1. substitutional molybdenum (Mo_Al) near the interface in an amorphous Al2O3-on-InGaZnO4 stack, both layers amorphous, z = 0.6 Å into a-Al2O3 (z = 0 at interface 2), bonding neighbors: 4 O: hybrid DFT (HSE06) (remark: one site in one model; one charge is only metastable; includes a wider rearrangement of the stack; not converged with the cell's size; this method missed its lab check; includes rebonding) ε_vert(+1→+2) − E_VBM(a-InGaZnO4) 1.27 eV, lattice relaxation energy following the vertical +1 → +2 transition 1.60 eV, mass-weighted structural difference between the equilibrium geometries in charge states +2 and +1 27.7 amu^½ Å